Simulation summary

CF2 on the 2×1 reconstructed Si(100) surface terminated by one Br per dimer atom, molecular adsorbate, areal density 0.85 nm⁻² | RPBE-D3//r2SCAN+rVV10 (remark: not checked against measurements; at best metastable, as a reacted form is lower in r2SCAN+rVV10) | energy of adsorption, negative when adsorption is favorable: -0.10 eV
clean Si0.5Ge0.5(001)-(2×1) surface, gain peak (mostly the Si-H stretch of SiH3 bonded to Si; the lower in wavenumber of 2 such) in the infrared difference spectrum (after less before, reacting groups only, field normal to the surface, 20 cm-1 line width) of the step Si2H6(g) → Si2H5* + H* (at the two atoms of one dimer (bare Si and bare Si)), cell area 2.5 nm² | r2SCAN+rVV10 (remark: the product may have lower forms) | ω_harm: 2156 cm-1
aminated monoclinic HfO2(001), with 3.8 bridging NH2 and 3.8 bridging OH per nm², reaction N-H* + AlMe3 → N-AlMe2* + CH4 (first ligand exchange), 1.06 nm² supercell | rev-vdW-DF2//r2SCAN+rVV10 (remark: not checked against measurements) | energy change on reactant adsorption (adsorbed minus separated): -1.35 eV | reaction energy from separated reactants to separated products: -1.95 eV | reaction energy ΔE at the best site sampled, with reactants and products at infinite separation: -2.06 eV | ΔE (separated reactants → adsorbed products, before desorption): -2.16 eV | energy cost of releasing the product molecule from the surface into the gas phase: 0.21 eV
gaseous NiF(acac), name: (acetylacetonato)fluoronickel | G0W0@ωB97X-D3(BJ)//ωB97X-D3(BJ) (remark: not checked against measurements) | negative of the energy of occupied level 13 relative to vacuum, counted from the highest, degenerate levels grouped: 12.6 eV | negative of the energy of occupied level 14 relative to vacuum, counted from the highest, degenerate levels grouped: 12.8 eV | negative of the energy of occupied level 15 relative to vacuum, counted from the highest, degenerate levels grouped: 12.8 eV | negative of the energy of occupied level 16 relative to vacuum, counted from the highest, degenerate levels grouped: 13.3 eV | negative of the energy of occupied level 17 relative to vacuum, counted from the highest, degenerate levels grouped: 13.7 eV | negative of the energy of occupied level 18 relative to vacuum, counted from the highest, degenerate levels grouped: 13.7 eV
(2×1)-reconstructed Ge(100) carrying one H on every dimer atom and 4.7 adsorbed HCl/nm², removal of one surface atom as GeHCl2(g), 1.28 nm² surface cell | r2SCAN+rVV10 (remark: not checked against measurements; a rebuilt layer, which a real surface needn't reach; an upper bound) | energy cost of removal at the easiest site found, with any ligands abstracted from the surface: 2.76 eV
Si on Ga's site with added H near the interface of Al2O3 on GaN(0001), 0.9 Å into the GaN from interface 1, the Ga face, (0001), of GaN against Al2O3 | hybrid DFT (HSE06) (remark: one site in one model; the passivant doesn't stay bonded at the defect; this method missed its lab check) | A_iso(1H) of the atom with the highest spin population, q = +1: 1263.3 MHz
trivalent Si center back-bonded to two N atoms and one O atom near the Si(001)/Si4O5N2 interface, 1.9 Å into the amorphous Si4O5N2 from interface 1, total charge 0, reaction: Si• + H2S → Si-SH + H | r2SCAN + harmonic transition-state theory (remark: one path at one site in one model; only H's modes are counted; no tunnelling; not checked against measurements) | H/D KIE for the forward step at 125 °C: 4.5 | H/D KIE for the forward step at 400 °C: 2.4
amorphous Al2O3 with 7.2 OH per nm², C atom (in C16H41N4Ta; bonded to N and 3 C) of reacted Ta(NtBu)(NEt2)3 (turned into C16H41N4Ta (with H2 from the slab, on O)), coverage 0.45 per nm² | HSE06 ΔSCF on r2SCAN+rVV10 geometries (remark: not checked against measurements; one small patch, and a learned potential made the glass; the surface is metastable, as it has a lower form; other products may be lower) | core-level C 1s binding-energy shift (relative to C bonded to N and 3 C in gaseous Ta(NtBu)(NEt2)3): -0.02 eV
α-quartz SiO2, sulfur atom occupying an oxygen lattice site adjacent to a tin atom occupying a silicon lattice site, charge +1, spin 1/2, about C1 symmetry, nucleus: Sn with 3 O at 1.88 to 1.91 Å and 1 S at 2.45 Å, part of the defect, 2.45 Å from the atom with the most spin | PBEsol on HSE06 geometries | Voronoi atomic spin population ρ: -0.004 electrons
excess argon atom in a-W2N, averaged over structural models | r2SCAN on a learned potential's geometries (remark: a learned potential made the glass; too high, as those sites weren't relaxed in DFT) | median site energy of the other sites relative to the most stable site: 5.64 eV
product complex of the gas-phase protolysis Mo((CH3)3CN)2(N(CH3)2)2 + HCOOH → Mo((CH3)3CN)2(N(CH3)2)(HCOO) + HN(CH3)2, multiplicity: singlet | ωB97X-D3(BJ) | S − S(separated reactants) at 298 K and 1 bar: -207.3 J/(mol K) | Hirshfeld group charge Q of the atoms originating from the first reactant: 0.27 e
ZrSiO4 in No. 141, phosphorus atom occupying a silicon lattice site, overall spin moment 0 μB when the defect charge is +1, 1 μB when it is 0 | DFT (r2SCAN) (remark: one charge is never the lowest (negative U); such values missed their lab check) | Franck–Condon shift d_FC in charge state +1, from the geometry of charge state 0: 0.37 eV | mean number of phonons emitted (Huang–Rhys factor) on relaxing in charge state +1 from the charge 0 geometry: 4.4 | energy of the effective phonon mode at charge +1, 1D configuration coordinate for the +1/0 transition: 58 meV | energy of the effective phonon mode at charge 0, 1D configuration coordinate for the +1/0 transition: 41 meV | full width at half maximum of the emission band at 0 K for hole capture at charge 0: 0.44 eV
single silicon vacancy near the boundary between SiO2 and (001) Si0.75Ge0.25 epitaxially strained to Si, 2.2 Å into Si0.75Ge0.25 from interface 1, local environment 1 Ge + 3 Si | hybrid DFT (HSE06) (remark: one site in one model; includes a wider rearrangement of the stack; the carrier is trapped on other atoms nearby; its rebonding leaves an atom further out short of a bond; not converged with the cell's size; this method missed its lab check) | E_t − E_v (0/-1), Si0.75Ge0.25: 0.79 eV | E_C − E_t (0/-1, Si0.75Ge0.25): 0.13 eV | E(0/-1) − E_V, with E_V of amorphous SiO2: 4.53 eV | separation between the amorphous SiO2 conduction-band edge and the 0/-1 trap level, E_C − E_t: 2.94 eV
transition state of the gas-phase addition Mo((CH3)3CN)2Cl2 + HCl → Mo((CH3)3CNH)((CH3)3CN)Cl3, reaction path with spin multiplicity 1 | ωB97X-D3(BJ) | interatomic distance R(H-Cl) of the cleaving bond: 1.49 Å | Mayer bond order (MBO) of the H–Cl bond being broken: 0.60 | incipient Mo–Cl bond distance: 2.91 Å | forming-bond Mo-Cl Mayer BO: 0.40 | incipient H–N bond distance: 1.38 Å | forming-bond H-N Mayer BO: 0.26
heterostructure of monolayer HfS2 on polar monolayer CuInP2Se6, √3×√3 supercell stacked on 1×1 with a 30° rotation, lattice mismatch taken up by the polar layer, whose dipole points away from the HfS2 on its side without Cu | HSE06 on r2SCAN+rVV10 geometries (remark: not checked against measurements) | E_V − E_vac(top) at Γ in the supercell's folded Brillouin zone: -6.250 eV | layer 1 character of the valence-band maximum (bottom layer = 1): 100 % | layer 2 character of the valence-band maximum (bottom layer = 1): 0.00 % | CBM energy w.r.t. the top-side vacuum level, at M of the supercell BZ: -4.942 eV | CBM weight on layer 1 from the bottom: 1 % | CBM weight on layer 2 from the bottom: 99 %
antiferrodistortive SrTiO3, gold atom occupying a titanium lattice site, overall spin moment 0 μB when the defect charge is +1, 1 μB when it is 0 | DD-r2SCAN (remark: one charge is never the lowest (negative U); depends on the cell's size; may include a distortion of the host itself; such values missed their lab check) | full width at half maximum of the emission band at 0 K for hole capture at charge 0: 0.56 eV
Hf0.5Zr0.5O2 (polar orthorhombic, No. 29) doped with Y on 3.12% of cation sites and H on 1.56% of anion sites, mechanically free, single SQS configuration Zr16Hf15YO63H, uniform polarization flip, spacer layers turn polar and polar layers turn into spacers | DFT (PBEsol) (remark: not checked against measurements) | energy difference between the reversed and initial states at fixed dopant positions: 10.1 meV per formula unit | ferroelectric polarization P_s along c, half of the total reversal 2P_s: 52.8 μC/cm2
VN in No. 187, germanium diffusion via vacancies, on the V sublattice, in a pair with one V vacancy | RPBE on r2SCAN geometries (remark: not checked against measurements; a structure wasn't relaxed in its final electronic state) | vacancy–solute binding energy, positive for attraction: 0.46 eV
wurtzite AlN co-doped with Si on 8.33% of cation sites and C on 8.33% of anion sites, zero stress, one Al44Si4C4N44 SQS supercell, best unconstrained minimum-energy path found for switching 48 f.u. | DFT (LDA) (remark: not checked against measurements) | ferroelectric switching energy barrier: 99.1 meV per formula unit
gas-phase dissociative ionization e⁻ + BMe2(acac) → BMe(acac) + CH3⁺ + 2 e⁻, acac: acetylacetonato | B2GP-PLYP-D3(BJ)//ωB97X-D3(BJ) (remark: not checked against measurements) | 0 K thermochemical threshold energy: 12.04 eV
reaction Rh(hfac)(CO)2* → Rh(CF3C(O)CC(CF3)O)(CO)2* + H* on Rh(111) precovered with 0.6 hfac per nm², 1.57 nm² cell, hfac: hexafluoroacetylacetonate | harmonic transition-state theory on RPBE//rev-vdW-DF2 (remark: may be too fast, as any rise to the separated fragments isn't counted) | log₁₀ of the forward rate constant k_f (s⁻¹) at 200 °C: 3.1 | log₁₀ of the forward rate constant k_f (s⁻¹) at 300 °C: 5.0 | log₁₀ of the forward rate constant k_f (s⁻¹) at 400 °C: 6.3 | log10 of the reactive sticking coefficient at 300 °C, neglecting site blocking by the layer: -15.3
amorphous indium gallium zinc oxide with an atomic ratio of In:Ga:Zn = 1:1:4, Zn atom (bonded to 4 O; 3.31 Å from the defect) at an O vacancy holding one H (charge -1; as H on metal; the missing O was bonded to 1 In and 2 Zn; nearest metals Zn at 1.6 Å, Zn at 1.8 Å, In at 1.8 Å, Zn at 2.8 Å and In at 2.9 Å) | HSE06 on r2SCAN geometries (remark: such values missed their lab check; a learned potential made the glass; metals trap two of the electrons, and in HSE06 such forms are almost never as stable as charge +1) | ⁶⁷Zn quadrupole coupling constant (C_Q): -24.5 MHz
NiSi in No. 62, pair of carbon atoms substituting for nickel in off-center positions, MnP structure, 96-atom host supercell | PBEsol on rescaled r2SCAN geometries (remark: not checked against measurements; may include binding to the vacancy beside C; the two sharing one site, which wasn't tried, may be lower; the interaction reaches far, so further shells and periodic images may matter; only an order of magnitude, with no vibrational entropy) | log10 of the equilibrium association constant K = [XY]/([X][Y]) in dilute solution at 100 °C (pair and free-solute concentrations per host atom): 18.5 | log10 of the equilibrium association constant K = [XY]/([X][Y]) in dilute solution at 400 °C (pair and free-solute concentrations per host atom): 10.4
gas-phase dissociative ionization e⁻ + NiCl2(SMe2) → NiCl(SMe2)⁺ + Cl + 2 e⁻ | CCSD(T)//ωB97X-D3(BJ) (remark: not checked against measurements) | 0 K thermochemical threshold energy: 11.04 eV